Relaxed structures from a DFT study of interstitial Ga near the interface of amorphous HfO2 on amorphous In3GaZn2O8

They can include metastable forms and reference structures, such as a clean host or a free molecule. Learned potentials proposed many of the starting structures, and made any amorphous part.

A periodic cell (Ga11Hf40In30O160Zn20, charge +4, net moment 1 μB), relaxed in r2SCAN:
261
Lattice="11 0 0 0 11 0 0 0 26.6804" pbc="T T T"
O 4.337 5.839 0.342
In 1.688 9.269 0.254
O 5.037 0.027 0.478
Ga 0.804 4.11 0.714
O 3.438 8.299 0.739
In 9.62 1.861 0.926
O 10.433 5.44 0.872
Zn 4.925 1.839 1.073
O 0.299 7.807 1.134
O 7.015 5.445 1.353
O 7.427 9.675 1.441
Zn 6.893 7.491 1.529
In 9.609 9.431 1.758
O 0.528 2.66 1.909
O 1.91 5.086 1.931
In 4.787 9.539 1.913
O 0.667 10.232 1.875
Zn 7.183 0.535 2.007
In 1.807 0.984 1.98
Zn 5.715 4.158 1.965
In 3.632 6.577 2.127
O 8.763 7.445 2.178
In 8.817 5.201 2.312
O 9.199 0.44 2.447
O 3.476 2.192 2.41
O 6.369 2.339 2.398
Ga 0.687 6.449 2.379
O 9.081 3.182 2.785
O 5.376 7.702 2.907
O 3.079 10.448 2.933
Zn 2.987 3.86 3.263
O 4.602 5.021 3.337
O 2.046 7.351 3.286
O 5.723 10.823 3.369
O 10.525 5.779 3.658
In 1.504 9.274 3.68
Zn 4.162 0.929 3.801
Zn 7.56 2.458 3.897
O 10.286 9.173 3.935
In 10.958 3.436 3.969
O 0.683 1.302 4.246
O 7.852 5.662 4.261
In 9.199 7.395 4.307
In 9.899 0.218 4.455
In 5.711 6.428 4.653
O 1.841 3.948 4.798
O 7.906 0.658 4.909
In 6.469 10.032 5.078
O 7.357 8.162 5.24
O 3.515 1.374 5.507
O 7.001 3.087 5.675
O 9.738 3.556 5.652
O 3.805 6.868 5.653
O 1.873 9.289 5.733
Ga 8.059 4.637 5.838
In 1.538 1.147 6.193
In 2.588 5.238 6.22
O 4.75 9.716 6.274
O 6.324 5.503 6.413
O 10.587 0.059 6.488
O 9.832 7.948 6.489
Ga 3.373 8.447 6.494
Ga 4.241 0.405 6.907
In 7.617 1.388 6.876
Zn 5.474 3.584 6.907
Zn 0.373 9.272 6.91
Ga 8.062 8.451 6.962
O 7.492 10.208 7.177
O 5.608 1.486 7.449
O 8.855 5.304 7.418
O 0.833 5.58 7.378
O 3.783 4.243 7.541
Ga 10.216 6.494 7.562
In 10.462 3.695 7.67
O 2.713 0.256 7.88
O 0.863 2.189 7.917
O 8.992 2.177 8.134
O 2.871 8.08 8.232
Zn 6.548 6.026 8.265
O 7.407 7.765 8.49
In 10.302 0.488 8.59
O 6.372 4.037 8.792
O 0.479 9.696 8.801
Zn 1.607 6.786 9.103
O 10.524 6.953 9.292
In 6.955 9.77 9.286
Zn 2.142 1.919 9.365
Zn 5.401 1.287 9.474
In 2.648 9.765 9.539
In 4.372 4.468 9.597
O 9.054 9.984 9.733
O 4.918 10.36 9.681
O 7.256 1.028 9.81
In 7.974 3.252 9.826
O 9.996 4.164 9.755
O 3.997 2.448 9.879
O 5.393 6.39 9.93
Ga 10.498 8.751 10.231
O 2.715 5.662 10.252
O 10.453 1.182 10.511
O 2.319 0.434 10.726
Ga 9.781 5.842 10.738
O 1.367 8.085 10.682
O 1.665 2.959 11.162
O 8.007 5.192 11.195
In 7.024 7.011 11.247
In 3.846 7.172 11.204
In 8.62 0.5 11.343
O 9.165 7.607 11.275
O 6.623 9.047 11.277
In 10.621 3.01 11.607
O 3.53 9.126 11.683
Ga 5.127 10.107 11.684
O 8.494 2.627 11.799
Zn 0.789 0.348 11.856
In 3.56 1.913 11.931
O 10.788 9.665 12.043
O 4.082 4.06 12.092
In 2.044 4.772 12.111
O 10.872 5.201 12.136
O 5.432 0.898 12.274
O 5.386 6.734 12.659
In 1.375 8.355 12.775
Zn 8.044 4.146 12.945
O 10.82 1.477 13.135
In 9.162 8.728 13.103
O 8.148 10.643 13.144
O 2.585 6.574 13.168
Ga 4.978 5.048 13.323
O 2.616 0.948 13.545
O 5.246 9.852 13.712
O 10.734 7.474 13.842
O 1.225 3.898 13.946
O 6.417 4.1 13.889
O 7.737 7.546 13.971
Zn 5.913 8.051 14.079
Hf 6.356 0.484 14.239
Zn 3.398 10.332 14.332
O 9.255 4.494 14.408
Hf 10.983 5.566 14.361
Zn 9.774 0.639 14.651
Hf 1.199 1.985 14.67
O 2.244 8.749 14.672
O 4.274 5.275 15.032
O 5.216 1.972 15.155
O 0.474 10.887 15.332
O 8.048 0.693 15.392
Hf 3.135 6.988 15.358
Zn 8.252 6.7 15.597
O 10.477 2.343 15.677
O 4.884 7.987 15.712
O 1.463 5.924 15.819
Hf 5.785 3.947 15.862
O 2.469 2.335 16.211
O 5.878 10.781 16.166
O 9.962 5.919 16.269
O 3.129 10.689 16.272
Hf 9.351 3.788 16.391
O 6.834 5.568 16.439
O 7.48 2.95 16.533
Hf 1.362 9.723 16.653
Hf 4.307 1.194 16.853
O 7.625 8.037 16.998
Hf 5.788 9.018 17.204
Hf 7.781 0.984 17.347
O 2.501 7.822 17.289
O 10.794 8.299 17.349
O 4.544 3.476 17.394
O 0.173 4.115 17.573
O 9.468 10.738 17.639
Hf 0.661 6.432 17.653
Hf 2.091 3.332 17.883
O 9.259 2.152 18.242
O 8.676 4.726 18.193
O 5.924 1.307 18.293
Hf 9.042 8.848 18.303
Hf 6.939 6.175 18.362
O 5.304 7.434 18.459
O 4.473 9.947 18.53
O 7.222 10.072 18.535
O 1.298 10.678 18.451
O 3.364 1.862 18.67
O 2.192 5.205 18.709
O 0.923 2.163 19.11
Hf 10.513 0.574 19.208
O 6.094 4.764 19.32
Hf 5.226 2.982 19.447
O 8.361 7.199 19.441
Hf 3.561 8.184 19.366
Hf 10.171 3.663 19.459
O 10.673 5.849 19.477
O 1.465 7.719 19.716
O 10.014 9.511 19.969
Hf 2.519 0.668 20.089
Hf 5.928 10.737 20.063
O 6.83 2.39 20.488
Hf 1.549 5.785 20.627
O 4.525 1.067 20.727
O 9.864 1.937 20.692
O 8.752 4.466 20.7
O 3.628 6.611 20.651
O 2.721 9.694 20.718
O 5.108 9.076 20.913
O 0.655 0.179 20.994
O 0.53 3.987 21.046
O 4.297 3.711 21.131
Hf 9.297 6.331 21.11
Hf 0.692 9.076 21.176
O 7.356 10.695 21.414
O 2.317 1.922 21.718
O 0.105 6.965 21.855
Hf 7.502 3.462 21.951
Hf 0.34 2.113 22.084
O 8.032 7.609 22.055
Hf 4.414 5.503 22.214
O 6.43 5.197 22.346
O 2.283 5.614 22.52
Hf 3.918 9.139 22.571
Hf 4.159 2.168 22.656
Hf 8.213 9.515 22.651
O 1.968 8.56 22.797
O 10.231 9.394 22.784
O 4.187 0.042 23.102
O 8.867 5.365 23.064
O 6.209 2.358 23.247
O 8.926 2.587 23.236
O 4.812 7.372 23.256
O 4.078 4.069 23.647
O 0.637 0.653 23.725
O 0.461 3.229 23.805
Hf 7.263 6.585 23.754
Hf 1.396 6.862 23.776
O 7.257 8.633 24.249
O 8.628 10.885 24.263
Hf 9.743 4.164 24.481
Hf 7.549 1.678 24.635
O 3.249 1.859 24.581
Hf 10.527 10.246 24.671
O 10.96 5.891 24.833
O 3.73 9.191 24.842
O 6.138 0.187 24.909
O 5.769 5.821 24.982
O 2.823 6.298 25.048
Hf 4.12 0.11 25.231
O 0.594 8.478 25.224
Hf 1.196 1.892 25.272
O 8.046 3.494 25.445
O 8.422 6.302 25.49
Hf 3.84 4.382 25.612
Hf 4.508 7.405 25.578
Hf 7.29 9.862 26.038
O 10.825 0.575 26.186
O 10.598 3.146 26.18
Zn 6.893 4.807 26.222
Hf 10.117 7.088 26.227
O 9.287 9.086 26.224
O 2.158 3.533 26.271
O 2.367 0.315 26.489
O 7.919 0.963 26.633
O 5.249 3.361 26.633
O 6.024 8.31 26.602

A periodic cell (Ga11Hf40In30O160Zn20, net moment 1 μB), relaxed in r2SCAN:
261
Lattice="11 0 0 0 11 0 0 0 26.6804" pbc="T T T"
O 4.327 5.759 0.323
In 1.659 9.267 0.262
O 4.971 0.096 0.477
Ga 0.794 4.121 0.702
O 3.428 8.289 0.679
O 10.414 5.434 0.849
In 9.598 1.874 0.941
Zn 4.941 1.958 1.062
O 0.282 7.801 1.109
O 6.991 5.446 1.379
O 7.413 9.669 1.405
Zn 6.893 7.539 1.531
In 9.595 9.436 1.784
O 0.496 2.664 1.883
O 1.893 5.095 1.928
In 4.735 9.584 1.892
O 0.651 10.23 1.863
Zn 7.163 0.553 1.969
In 1.775 0.987 2.021
In 3.621 6.573 2.084
O 8.766 7.435 2.153
Zn 5.854 4.241 2.322
In 8.823 5.224 2.327
O 3.462 2.236 2.37
O 6.365 2.412 2.422
Ga 0.679 6.473 2.381
O 9.149 0.45 2.467
O 9.055 3.205 2.846
O 5.318 7.732 2.811
O 3.059 10.466 2.967
O 2.049 7.401 3.22
Zn 2.99 3.889 3.272
O 5.704 10.931 3.278
O 4.573 5.097 3.437
O 10.517 5.788 3.649
Zn 4.138 0.996 3.784
In 1.504 9.292 3.768
In 10.992 3.424 3.948
O 10.31 9.191 3.947
Zn 7.536 2.464 3.979
O 0.686 1.272 4.216
In 9.215 7.421 4.347
O 7.814 5.664 4.375
In 9.864 0.224 4.487
In 5.669 6.62 4.66
O 1.864 3.89 4.811
O 7.347 8.387 4.832
O 7.892 0.778 5.029
In 6.414 10.196 5.034
O 3.512 1.395 5.513
O 3.709 6.851 5.608
O 9.895 3.581 5.705
O 6.99 3.243 5.788
Ga 8.309 4.553 5.798
O 1.772 9.151 5.844
In 1.512 1.196 6.194
In 2.559 5.213 6.244
O 4.654 9.675 6.165
O 10.582 0.071 6.508
O 9.557 7.911 6.491
O 6.382 6.731 6.607
Ga 3.33 8.377 6.556
Ga 7.525 8.212 6.745
Ga 4.203 0.333 6.87
Zn 0.139 9.175 6.875
Zn 5.426 3.376 6.953
In 7.636 1.313 7.071
O 7.282 10.043 7.173
O 5.577 1.416 7.431
O 3.925 4.339 7.519
O 8.742 5.187 7.503
O 0.93 5.563 7.476
In 10.613 3.891 7.752
O 2.692 0.256 7.866
O 0.897 2.232 7.946
Ga 9.412 6.814 7.976
O 9.09 2.255 8.138
Zn 6.566 5.952 8.332
O 3.022 8.024 8.374
In 10.388 0.543 8.607
O 7.794 7.649 8.596
O 6.379 4.002 8.754
O 0.465 9.658 8.783
Zn 1.54 6.695 9.004
In 7.051 9.683 9.304
Zn 2.148 1.956 9.4
O 10.527 6.938 9.37
Zn 5.393 1.203 9.484
In 2.575 9.805 9.494
In 4.4 4.443 9.623
O 7.287 1.008 9.667
O 4.911 10.292 9.686
In 8.042 3.313 9.785
O 10.05 4.211 9.834
O 9.103 10.01 9.797
O 4.025 2.421 9.881
O 5.528 6.333 9.957
O 2.762 5.684 10.245
Ga 10.543 8.77 10.3
O 10.496 1.197 10.549
O 2.322 0.446 10.735
O 1.383 8.046 10.69
In 3.92 7.365 10.768
Ga 9.816 5.878 10.854
O 1.688 2.988 11.177
O 8.044 5.207 11.233
In 8.61 0.539 11.301
O 6.556 8.989 11.251
O 9.203 7.645 11.364
In 7.049 6.995 11.476
In 10.648 3.023 11.65
Ga 5.095 10.097 11.673
O 8.492 2.634 11.772
O 3.494 9.111 11.771
Zn 0.817 0.358 11.919
In 3.568 1.912 11.954
O 4.075 4.037 12.101
In 2.079 4.826 12.094
O 10.858 9.671 12.1
O 5.439 0.879 12.25
O 10.916 5.222 12.2
O 5.177 6.784 12.618
In 1.441 8.335 12.796
Zn 8.111 4.141 12.962
O 8.063 10.636 13.058
O 10.803 1.488 13.179
In 9.19 8.787 13.169
Ga 4.955 5.084 13.289
O 2.249 6.45 13.475
O 2.583 0.947 13.557
O 5.223 9.853 13.736
O 6.421 4.13 13.795
O 7.661 7.503 13.839
O 10.724 7.54 13.939
O 1.248 3.87 13.951
Zn 5.823 8.028 14.046
Hf 6.379 0.425 14.232
O 9.287 4.605 14.411
Hf 0.113 5.624 14.401
Zn 3.378 10.343 14.361
Zn 9.8 0.694 14.721
Hf 1.196 2.018 14.707
O 2.264 8.743 14.754
O 4.318 5.262 15.037
O 5.215 1.939 15.086
O 8.088 0.439 15.402
Hf 3.124 6.933 15.415
O 0.492 10.918 15.388
Zn 8.302 6.675 15.473
O 10.454 2.399 15.705
O 4.89 7.951 15.719
Hf 5.846 3.892 15.769
O 1.539 5.8 15.977
O 2.488 2.388 16.226
O 5.869 10.777 16.193
O 10.036 5.973 16.258
O 3.125 10.736 16.305
O 7.519 2.81 16.364
Hf 9.295 3.88 16.416
O 6.972 5.462 16.359
Hf 1.381 9.72 16.659
Hf 4.352 1.219 16.845
O 7.674 7.972 16.952
Hf 5.832 8.945 17.204
Hf 7.8 0.927 17.325
O 4.697 3.41 17.348
O 2.531 7.809 17.341
O 10.827 8.298 17.368
O 0.122 4.099 17.622
O 9.496 10.688 17.639
Hf 0.635 6.424 17.704
Hf 2.007 3.318 17.907
O 8.628 4.639 18.208
O 5.955 1.279 18.316
O 9.233 2.062 18.279
Hf 7.086 6.017 18.327
Hf 9.05 8.81 18.292
O 5.343 7.397 18.437
O 4.504 9.902 18.531
O 7.243 10.022 18.518
O 1.306 10.656 18.473
O 3.367 1.895 18.667
O 2.193 5.157 18.752
O 0.897 2.118 19.118
Hf 10.491 0.549 19.224
O 5.998 4.824 19.348
Hf 3.593 8.14 19.328
Hf 5.242 3.005 19.428
Hf 10.037 3.66 19.44
O 8.359 7.192 19.449
O 10.671 5.858 19.517
O 1.464 7.697 19.727
O 10.015 9.477 19.974
Hf 5.924 10.716 20.034
Hf 2.517 0.654 20.059
O 6.832 2.436 20.492
Hf 1.525 5.759 20.639
O 3.623 6.599 20.644
O 4.528 1.045 20.709
O 9.832 1.92 20.715
O 8.715 4.502 20.739
O 2.738 9.679 20.701
O 5.137 9.068 20.932
O 0.658 0.164 20.995
O 0.486 3.978 21.034
O 4.282 3.696 21.118
Hf 9.291 6.353 21.125
Hf 0.706 9.065 21.165
O 7.379 10.706 21.363
O 2.308 1.918 21.682
O 0.097 6.976 21.882
Hf 7.478 3.475 21.981
Hf 0.337 2.121 22.061
O 8.02 7.621 22.059
Hf 4.407 5.498 22.184
O 6.414 5.202 22.365
O 2.271 5.621 22.52
Hf 4.14 2.158 22.629
Hf 3.922 9.14 22.563
Hf 8.204 9.534 22.632
O 1.968 8.568 22.794
O 10.212 9.409 22.774
O 4.178 0.046 23.085
O 8.852 5.383 23.084
O 6.176 2.357 23.242
O 8.875 2.599 23.271
O 4.801 7.358 23.252
O 4.041 4.067 23.604
O 0.607 0.657 23.712
O 0.431 3.229 23.785
Hf 7.248 6.594 23.776
Hf 1.375 6.874 23.778
O 7.244 8.648 24.223
O 8.595 10.909 24.257
O 3.201 1.857 24.534
Hf 9.723 4.168 24.494
Hf 7.489 1.71 24.675
Hf 10.496 10.253 24.669
O 10.944 5.892 24.831
O 3.76 9.198 24.814
O 6.117 0.178 24.906
O 5.759 5.808 24.982
O 2.802 6.304 25.034
Hf 4.092 0.127 25.229
O 0.57 8.48 25.2
Hf 1.165 1.884 25.267
O 8.034 3.523 25.473
O 8.396 6.334 25.493
Hf 3.84 4.332 25.571
Hf 4.487 7.39 25.564
Hf 7.281 9.852 26.013
O 10.777 0.586 26.171
O 10.589 3.146 26.164
Hf 10.092 7.096 26.221
O 9.275 9.095 26.197
O 5.295 3.187 26.314
O 2.147 3.524 26.261
Zn 6.772 4.727 26.285
O 2.32 0.304 26.433
O 6.022 8.298 26.549
O 7.88 0.979 26.647

A periodic cell (Ga11Hf40In30O160Zn20, charge +2, net moment 1 μB), relaxed in r2SCAN:
261
Lattice="11 0 0 0 11 0 0 0 26.6804" pbc="T T T"
O 4.338 5.841 0.339
In 1.69 9.278 0.252
O 5.034 0.032 0.472
Ga 0.808 4.117 0.708
O 3.438 8.302 0.731
In 9.623 1.868 0.924
O 10.433 5.442 0.862
Zn 4.925 1.845 1.074
O 0.305 7.809 1.129
O 7.012 5.449 1.35
O 7.43 9.678 1.432
Zn 6.895 7.498 1.523
In 9.612 9.434 1.759
O 0.527 2.668 1.899
O 1.913 5.093 1.924
In 4.783 9.546 1.911
O 0.67 10.234 1.869
Zn 7.189 0.535 2.014
In 1.798 0.99 2.003
Zn 5.723 4.161 1.979
In 3.635 6.58 2.125
O 8.766 7.447 2.168
In 8.818 5.206 2.306
O 9.203 0.444 2.441
O 3.476 2.198 2.409
O 6.369 2.344 2.395
Ga 0.69 6.454 2.379
O 9.078 3.184 2.772
O 5.376 7.709 2.891
O 3.08 10.452 2.938
Zn 2.989 3.865 3.27
O 4.601 5.026 3.335
O 2.05 7.358 3.282
O 5.726 10.829 3.357
O 10.526 5.777 3.65
In 1.505 9.279 3.692
Zn 4.171 0.936 3.802
Zn 7.564 2.461 3.896
O 10.287 9.173 3.928
In 10.953 3.44 3.968
O 0.689 1.303 4.232
O 7.847 5.661 4.252
In 9.197 7.396 4.31
In 9.899 0.217 4.458
In 5.711 6.444 4.656
O 1.838 3.948 4.799
O 7.906 0.666 4.905
In 6.465 10.037 5.077
O 7.344 8.157 5.244
O 3.519 1.382 5.506
O 6.995 3.092 5.67
O 9.733 3.569 5.652
O 3.807 6.877 5.656
O 1.875 9.288 5.745
Ga 8.053 4.644 5.837
In 1.539 1.165 6.193
In 2.582 5.249 6.219
O 4.749 9.722 6.284
O 6.319 5.502 6.412
O 10.594 0.072 6.491
O 9.829 7.965 6.492
Ga 3.376 8.45 6.508
Ga 4.242 0.413 6.91
In 7.612 1.395 6.876
Zn 5.466 3.59 6.901
Zn 0.368 9.28 6.916
Ga 8.056 8.458 6.966
O 7.491 10.218 7.184
O 8.843 5.314 7.422
O 0.828 5.589 7.384
O 5.602 1.502 7.456
O 3.773 4.243 7.54
Ga 10.209 6.503 7.557
In 10.464 3.707 7.672
O 2.712 0.27 7.882
O 0.861 2.198 7.925
O 8.991 2.188 8.135
Zn 6.551 6.029 8.26
O 2.88 8.085 8.252
O 7.398 7.773 8.498
In 10.301 0.5 8.595
O 6.364 4.043 8.792
O 0.48 9.707 8.812
Zn 1.595 6.796 9.099
O 10.509 6.964 9.29
In 6.947 9.785 9.286
Zn 2.134 1.929 9.377
Zn 5.394 1.303 9.478
In 2.64 9.782 9.539
In 4.361 4.473 9.589
O 9.05 9.994 9.741
O 4.902 10.377 9.679
O 7.248 1.04 9.805
In 7.974 3.269 9.818
O 9.999 4.173 9.758
O 3.987 2.457 9.893
O 5.384 6.39 9.921
O 2.705 5.67 10.249
Ga 10.495 8.762 10.239
O 10.455 1.19 10.521
O 2.312 0.444 10.738
Ga 9.782 5.856 10.736
O 1.345 8.081 10.693
O 1.655 2.968 11.169
O 8.007 5.207 11.181
In 7.022 7.022 11.228
In 3.845 7.182 11.187
In 8.614 0.522 11.337
O 9.163 7.623 11.282
O 6.58 9.038 11.259
In 10.615 3.019 11.617
O 3.509 9.13 11.679
Ga 5.104 10.117 11.676
O 8.491 2.645 11.794
Zn 0.792 0.366 11.886
In 3.552 1.923 11.948
O 4.058 4.069 12.093
In 2.03 4.789 12.108
O 10.863 5.213 12.138
O 10.793 9.681 12.061
O 5.411 0.893 12.277
O 5.385 6.734 12.645
In 1.382 8.362 12.783
Zn 8.05 4.172 12.936
In 9.164 8.754 13.107
O 8.075 10.63 13.085
O 10.797 1.485 13.157
O 2.594 6.582 13.175
Ga 4.964 5.056 13.314
O 2.577 0.962 13.551
O 5.212 9.845 13.714
O 6.394 4.061 13.823
O 10.737 7.487 13.844
O 1.218 3.909 13.94
O 7.733 7.57 13.958
Zn 5.904 8.052 14.057
Hf 6.36 0.432 14.251
O 9.214 4.568 14.411
Hf 10.982 5.577 14.375
Zn 3.374 10.361 14.355
Zn 9.786 0.69 14.71
Hf 1.177 2.017 14.703
O 2.245 8.755 14.69
O 4.299 5.27 15.037
O 5.192 1.927 15.119
O 8.075 0.476 15.408
Hf 3.147 6.984 15.367
O 0.491 10.928 15.377
Zn 8.281 6.692 15.552
O 10.439 2.411 15.675
O 4.908 7.965 15.704
Hf 5.815 3.89 15.806
O 1.49 5.906 15.824
O 2.467 2.364 16.221
O 10.005 5.95 16.243
O 5.862 10.757 16.186
O 3.119 10.707 16.295
O 7.483 2.817 16.406
Hf 9.267 3.857 16.438
O 6.94 5.461 16.387
Hf 1.367 9.724 16.673
Hf 4.339 1.186 16.864
O 7.668 7.965 17.006
Hf 5.835 8.942 17.218
Hf 7.803 0.931 17.338
O 2.524 7.815 17.292
O 4.636 3.416 17.37
O 10.819 8.286 17.362
O 0.159 4.116 17.586
Hf 0.655 6.41 17.649
O 9.501 10.691 17.649
Hf 2.047 3.316 17.905
O 9.262 2.088 18.241
O 8.643 4.656 18.219
O 5.953 1.278 18.319
Hf 9.059 8.813 18.317
Hf 7.084 6.02 18.353
O 5.334 7.393 18.441
O 4.506 9.914 18.529
O 7.247 10.032 18.527
O 1.308 10.662 18.475
O 3.371 1.869 18.677
O 2.206 5.186 18.71
O 0.912 2.138 19.117
Hf 10.506 0.566 19.219
Hf 3.61 8.149 19.347
Hf 5.242 2.995 19.441
Hf 10.073 3.679 19.427
O 6.003 4.809 19.361
O 10.698 5.872 19.5
O 8.365 7.195 19.473
O 1.497 7.718 19.727
O 10.027 9.484 19.988
Hf 5.931 10.72 20.042
Hf 2.525 0.663 20.088
O 6.845 2.426 20.491
Hf 1.55 5.774 20.62
O 4.539 1.052 20.728
O 9.843 1.939 20.694
O 8.747 4.505 20.743
O 3.639 6.595 20.654
O 2.746 9.696 20.721
O 5.13 9.06 20.917
O 0.659 0.181 21
O 0.511 3.988 21.029
O 4.298 3.693 21.142
Hf 9.318 6.356 21.12
Hf 0.72 9.072 21.167
O 7.373 10.697 21.387
O 2.322 1.922 21.713
O 0.126 6.977 21.877
Hf 7.499 3.477 21.966
Hf 0.34 2.136 22.056
O 8.04 7.621 22.069
Hf 4.42 5.494 22.2
O 6.433 5.205 22.367
O 2.288 5.609 22.52
Hf 4.163 2.163 22.65
Hf 3.931 9.139 22.563
Hf 8.223 9.53 22.64
O 1.983 8.566 22.803
O 10.237 9.4 22.785
O 4.198 0.039 23.101
O 8.872 5.39 23.094
O 8.928 2.598 23.242
O 6.212 2.36 23.253
O 4.815 7.37 23.26
O 4.083 4.067 23.646
O 0.639 0.661 23.721
O 0.465 3.235 23.794
Hf 7.264 6.601 23.762
Hf 1.4 6.865 23.767
O 7.258 8.654 24.242
O 8.632 10.9 24.254
Hf 9.754 4.167 24.479
Hf 7.553 1.686 24.64
O 3.248 1.857 24.573
Hf 10.532 10.253 24.663
O 10.964 5.899 24.834
O 3.736 9.195 24.841
O 6.142 0.195 24.908
O 5.772 5.825 24.987
O 2.825 6.299 25.045
Hf 4.121 0.113 25.229
O 0.597 8.485 25.219
Hf 1.198 1.893 25.265
O 8.053 3.505 25.448
O 8.413 6.335 25.507
Hf 3.846 4.386 25.607
Hf 4.507 7.408 25.576
Hf 7.294 9.868 26.033
O 10.825 0.583 26.18
O 10.605 3.149 26.171
Zn 6.892 4.809 26.224
Hf 10.12 7.098 26.225
O 9.293 9.098 26.216
O 2.161 3.54 26.261
O 2.367 0.32 26.479
O 7.92 0.97 26.63
O 5.254 3.357 26.618
O 6.029 8.314 26.588
